- amorphous Ga-Zn oxide (Ga:Zn = 1:1), O atom (neighbours Ga at 1.83 Å (which has 3 O), Ga at 1.87 Å (4 O), Zn at 2.04 Å (4 O); 1.96 Å from the defect) at an O vacancy holding one H (charge 0; as H on metal; the missing O was bonded to 2 Ga and 1 Zn; nearest metals Zn at 1.9 Å, Ga at 1.9 Å, Ga at 2.3 Å, Zn at 3.3 Å and Ga at 3.3 Å): HSE06 on r2SCAN geometries (remark: a learned potential made the glass; this form is never the stable one in HSE06) site-projected s spin magnetisation (PAW sphere) 0.006 electrons, on-site p spin magnetisation within the PAW radius 0.071 electrons
- Al (Fm$\bar{3}$m), B-O interstitial pair, 108-site supercell: r²SCAN (remark: not checked against measurements; only an order of magnitude, with no vibrational entropy) common logarithm of the equilibrium pair formation constant at 100 °C (pairs over the product of unbound solutes, each normalised per host atom, at infinite dilution) 3.8, common logarithm of the equilibrium pair formation constant at 400 °C (pairs over the product of unbound solutes, each normalised per host atom, at infinite dilution) 2.6
- a free-standing (101) film of 5 cation layers cut from tetragonal (P42/nmc) Hf0.5Zr0.5O2, indexed on a 3.6 × 3.6 × 5.2 Å cell, Hf and Zr in alternate planes, with 1 H2O taken up on each face per 45 Å² cell: LDA on r2SCAN+rVV10 geometries (remark: not checked against measurements; sensitive to the arrangement of H) absolute difference in E$_{vac}$ between the top and bottom surfaces 0.04 eV
- low quartz (SiO$_2$), Fe$_{Si}$, net spin 5 μB at charge -1 and 4 μB at charge -2: HSE06 (remark: such energies were too low in their lab check) vertical electron photoionization energy of the defect in charge state -2 2.00 eV, vertical transition energy for radiative hole capture, initial charge state -2 5.82 eV
- fluorinated rutile SnO2(110), with 4.7 terminal F and 4.7 bridging F per nm², etch step *SnF + *O + HF(g) + H2O(g) → *SnF-F + *O-H + H2O(g) (HF splitting its H-F bond over SnF and O, with H2O as the proton's relay), 1.29 nm² cell: RPBE//r2SCAN+rVV10 (remark: not checked against measurements; other bonds change too; sensitive to the slab's thickness) overall reaction energy at the most favorable site found, separated reactants to separated products 1.91 eV
- diamond cubic Si (Fd$\bar{3}$m), Zn$_{Si}$–V$_{Si}$ pair, charge -1, spin 1/2, about Cs symmetry, nucleus: Si with 4 Si at 2.36 to 2.38 Å, 4.01 Å from the atom with the most spin: HSE06 (remark: the isotropic part lacks core polarization) isotropic HFCC of ²⁹Si -12.0 MHz, ²⁹Si anisotropic hyperfine parameter b (with A∥ = a + 2b) -2.05 MHz
- amorphous InGaZnO$_4$, In atom (bonded to 5 O at 2.06 to 2.27 Å), defect-free, quenched sample 6: r²SCAN (remark: such values missed their lab check, which had only other elements; a learned potential made the glass) ¹¹⁵In NQCC (C_Q) -179 MHz, η (EFG) 0.44
- amorphous In-Ga-Zn oxide (In:Ga:Zn = 4:1:1), Zn atom (bonded to 4 O; 3.59 Å from the defect) at an O vacancy holding one H (charge -1; as H on metal; the missing O was bonded to 4 In; nearest metals Ga at 1.7 Å, In at 1.7 Å, In at 1.8 Å, In at 3.2 Å and Zn at 3.6 Å): LAK on r2SCAN geometries (remark: such values missed their lab check; a learned potential made the glass; it may ionize in a larger cell; metals trap two of the electrons, and in HSE06 such forms are almost never as stable as charge +1) ⁶⁷Zn quadrupolar coupling constant C_Q -36.4 MHz
- α-Si$_3$N$_4$, Au$_{i}$: DD-RSH-CAM (remark: a lower state may be missing; a further charge may be stable; the carriers may be the host's own; a charge may not be stable; this method missed its lab check) lowest stable defect charge state -5 e
- the reaction CFC(O)CCO* → CFCO* + CCO* on Cu(111): rev-vdW-DF2 (remark: this method missed its lab check) activation energy from the adsorbed reactant 0.59 eV
- substitutional Zr on the Ni site at the Σ3 (112)[1$\bar{1}$0] symmetric tilt grain boundary of CsCl-type NiAl, one solute atom per 0.80 nm²: PBEsol (remark: not checked against measurements) E$_{seg}$ at the most stable segregation site, relative to a substitutional site in bulk NiAl (negative if bound) -0.93 eV
- In-Zn-O in the amorphous phase (In:Zn at. ratio 1:1), O atom (bonded to 3 In and 1 Zn; 2.66 Å from the defect) at interstitial H (charge -1; as a hydroxyl; nearest metals Zn at 2.2 Å, Zn at 2.4 Å, In at 2.6 Å, In at 2.6 Å and In at 2.7 Å): LAK on r2SCAN geometries (remark: such values missed their lab check; a learned potential made the glass; metals trap two of the electrons, and in HSE06 such forms are almost never as stable as charge +1; includes a lasting rearrangement of the glass) ¹⁷O quadrupolar coupling constant C_Q -1.59 MHz
- hydroxylated (0001) surface of α-Al$_2$O$_3$ with a bridging OH density of 15.3 nm⁻², C atom (in C13H17HfO; bonded to 3 C) of the adsorbed product of the step O-H* + Hf(MeCp)2Me(OMe) → O-Hf(MeCp)2(OMe)* + CH4, coverage 0.73 per nm²: r2SCAN+rVV10 (remark: the product may have lower forms) minimum C–C bond length 1.38 Å, longest C–C bond length 1.49 Å, Δz above the uppermost heavy atom of the adsorbate-free surface 4.0 Å
- H-terminated Ge(100)-(2×1) (one H per dimer atom), ordered monolayer of the alkene C8H8 (Ge-H* + R-CH=CH2 → Ge-CH2CH2R*, R = phenyl), 3.13 molecules per nm², 2 per cell: BEEF-vdW on rev-vdW-DF2 geometries (remark: not checked against measurements) per-molecule reaction energy ΔE$_r$ (from the uncoated surface and gaseous reactant, ΔE$_r$ < 0 favorable) -1.18 eV
- the reaction Ru(cymene)(tmm)* → Ru(cyclo[C(C(CH3)2)CHCHC(CH3)CHCH])(tmm)* + H* on Ru(0001), cymene: p-cymene, tmm: trimethylenemethane: r2SCAN+rVV10//rev-vdW-DF2 (remark: this method puts whole depositions too far uphill) ΔE$_{rxn}$ (species adsorbed separately) -3.39 eV
- Au (Fm$\bar{3}$m), free-standing wire, 1.31 nm across and running along [111],, 55 atoms per repeat, 300 K, current along the wire: r²SCAN (remark: not checked against measurements) ballistic conductance G$_b$ with E$_F$ shifted by -0.2 eV 7.07 G₀, ballistic conductance G$_b$ with E$_F$ shifted by -0.1 eV 7.49 G₀, ballistic conductance G$_b$ with E$_F$ shifted by +0.1 eV 12.8 G₀, ballistic conductance G$_b$ with E$_F$ shifted by +0.2 eV 11.0 G₀
- gaseous W(CO)3(PH3)⁺, doublet, cation of: tricarbonyl(phosphine)tungsten: ωB97X-D3(BJ) shortest center-to-ligand W-C distance 1.959 Å, center-to-ligand d$_{max}$(W–C) 2.081 Å, R_W–P 2.519 Å, smallest carbon–tungsten–carbon angle 81 degrees, largest carbon–tungsten–carbon bond angle 95 degrees, narrowest C–W–P angle 88 degrees
- bare monoclinic HfO2(-111), N atom (in C2H6N; bonded to 2 C, and to Hf of the surface) of reacted SiMe2(NMe2)2 (split into C4H12NSi (on Hf and O) and C2H6N (on Hf)), coverage 0.76 per nm²: HSE06 ΔSCF on r2SCAN+rVV10 geometries (remark: its lab check passed, but had no case like this; other products may be lower) E$_B$(N 1s) (adsorbate-free surface E$_{vac}$ = 0, calibrated to one experimental line) 402.39 eV
- non-crystalline Ta$_2$O$_5$ with 4.7 surface OH groups per square nanometer, reaction O-H* + HfCp(OMe)3 → O-Hf(C5H5)(OMe)2* + MeOH (HfCp(OMe)3 = (cyclopentadienyl)trimethoxohafnium), 1.27 nm² cell, gas at 10 Pa: transition-state theory on rev-vdW-DF2//r2SCAN+rVV10 (remark: this method missed its lab check on sticking probabilities; includes a rearrangement of the surface; one patch of a glass that a learned potential made; the slab has a lower form; with estimated vibrations) Arrhenius activation energy at 250 °C, relative to the adsorbed state 0.33 eV, log10 of the surface reaction rate constant relative to the adsorbed state, k in s⁻¹, T = 250 °C 10.9
- N_Mo in MoSi$_2$(112) (tetragonal, Si-terminated, site depth 3.1 Å), N relaxes off the site: rev-vdW-DF2 (remark: this method missed its lab check on pure metals) substitutional impurity formation energy (μ_N set by gaseous NH$_3$ minus 3/2 H$_2$, μ_Mo by bulk solid Mo) 3.61 eV, solute segregation energy (zero at the corresponding site 5.0 Å deep, negative where this site is more stable) -1.17 eV
- interstitial N at the Σ9 (221)[1-10] symmetric tilt grain boundary in CsCl-type RuAl, most stable interstitial site, one solute atom per 0.80 nm²: r²SCAN (remark: not checked against measurements) energy change on segregation from an interstitial site in bulk RuAl (negative if energetically favourable) -0.64 eV
- free pair of neutral aluminum and zinc atoms, lowest electronic state found, relative to the separate atoms: scalar-relativistic Hartree-Fock (remark: not checked against measurements) interaction energy ΔE$_{int}$ at 0.2 Å 7449.6 eV, interaction energy ΔE$_{int}$ at 0.25 Å 4718.8 eV, interaction energy ΔE$_{int}$ at 0.3 Å 3083.5 eV, interaction energy ΔE$_{int}$ at 0.35 Å 2093.4 eV, interaction energy ΔE$_{int}$ at 0.4 Å 1460.4 eV, interaction energy ΔE$_{int}$ at 0.45 Å 1046.3 eV
- hydroxylated monoclinic ZrO$_2$ ($\bar{1}$11) surface with a bridging OH density of 4.5 nm⁻², reaction O-H* + Hf(NMe2)4 → O-Hf(NMe2)3* + HNMe2 (Hf(NMe2)4 = tetrakis(dimethylamido)hafnium) at a full inhibitor layer of bis(dimethylamino)dimethylsilane (bound by SiMe2(NMe2)2 + H* → SiC4H12N* + C2H7N; 2.3 per nm²), 1.33 nm² cell, gas at 10 Pa: transition-state theory on ωB97M-V//r2SCAN+rVV10 (remark: not checked against measurements; from a constrained structure, not a true saddle; the final products' energy is unknown; the reference layer relaxed to a lower form; with estimated vibrations) log10 of the site-normalised net rate (s⁻¹) at 150 °C, parallel reactions not considered -62.1, log10 of the site-normalised net rate (s⁻¹) at 250 °C, parallel reactions not considered -51.8, log10 of the site-normalised net rate (s⁻¹) at 350 °C, parallel reactions not considered -44.8
- HF-promoted aqueous hydrolysis of SiH$_3$-F at the Si-F bond, 3 further explicit waters, etchant at 1 mol/L, associative path: LC-ωPBE-D3(BJ)/SMD//B3LYP-D4 (remark: this method missed its lab check) ΔG‡(25 °C, largest rise from reactants or any earlier minimum) 59.8 kJ/mol, log10 of the reaction rate per bond in 1/s from the Eyring equation at 25 °C with 1 M etchant 2.3
- reaction Rh(C2H4)2(acac)(g) + 8 H2O(g) → Rh(s) + 2 C2H4(g) + 5 CO2(g) + 23/2 H2(g), acac: acetylacetonate: ωB97M(2) with measured sublimation enthalpies (remark: the same calculation in ωB97M-V missed its lab check) enthalpy of reaction at 298 K 3.52 eV
- the gas-phase reaction ZnHF → Zn + HF: CCSD(T)//PBE0-D3(BJ) (remark: not checked against measurements) molar enthalpy of reaction, Δ_rH_m, at 298 K 64.9 kJ/mol
- vacant N site near the boundary between Al$_2$O$_3$ and Al$_{0.25}$Ga$_{0.75}$N(0001), 6.1 Å into the Al0.25Ga0.75N from interface 2, the N face, (000-1), of Al0.25Ga0.75N against Al2O3, at a site bonded to 1 Al + 3 Ga: HSE06 (remark: one site in one model; shallow levels aren't counted) equilibrium trap charge state with the Fermi level at E$_v$ of Al$_{0.25}$Ga$_{0.75}$N 3 e, stable charge state for the Fermi level at the Al$_{0.25}$Ga$_{0.75}$N conduction band minimum -1 e
- H-terminated Si$_{0.5}$Ge$_{0.5}$(100)-(2×1) with one H per dimer atom, reaction Si-H* + ZnEt2 → Si-ZnEt* + C2H6 (ligand exchange on a hydrogen-ended surface), 1.22 nm² cell: ωB97M-V//r2SCAN+rVV10 (remark: not checked against measurements; one random arrangement of the alloy) energy of adsorption before reaction, with negative values for bound states -0.59 eV, energy of the separated products relative to the separated reactants -1.07 eV, E(adsorbed products) − E(separated reactants), before desorption -1.36 eV, E$_{des}$ (product) 0.29 eV
- wet-etch step in which aqueous HF$_2$⁻ breaks the Ge-Si bond of Ge(OSiH$_3$)(SiH$_3$)$_2$-SiH$_3$ (cluster model for SiGe with native oxide on top), 3 further explicit waters, etchant at 1 mol/L, associative path: ωB97M-V/C-PCM//B3LYP-D4 (remark: this method missed its lab check; ωB97M-V's barriers for Ge and SiGe are far above those from measured etch rates) ΔG‡(25 °C, largest rise from reactants or any earlier minimum) 149.6 kJ/mol, log10 of the reaction rate per bond in 1/s from the Eyring equation at 25 °C with 1 M etchant -13.4
- an O vacancy with added 2 H near the interface of amorphous HfO2 on amorphous InGaZn4O7, 1.8 Å into the amorphous InGaZn4O7 from interface 1: HISS (remark: one site in one model; shallow levels aren't counted; the passivant doesn't stay bonded at the defect) Fermi-level-independent charge state in the band gap of amorphous InGaZn$_4$O$_7$ 4 e
- the gas-phase dissociative ionization e⁻ + GaH3(OMe2) → GaH2(OMe2)⁺ + H + 2 e⁻: r2SCAN-D4//ωB97X-D3(BJ) (remark: not checked against measurements) 0 K thermochemical limit for the reaction 9.02 eV
- monoclinic ZrO2(010) between TiN(001) electrodes with 5.5 more O per nm², O atom (bonded to 3 Zr at 2.08 to 2.16 Å; 4.2 Å into the monoclinic ZrO2(010) from the electrode's outer plane) in a stack: LAK ΔSCF on r2SCAN geometries (remark: atoms' shifts narrowly missed their lab check; one small model of the interface; the shift's zero is unsure by a few tenths of an eV) O 1s XPS chemical shift referenced to the average binding energy of sites 3 to 5.5 Å from the metal in monoclinic ZrO$_2$(010) -0.31 eV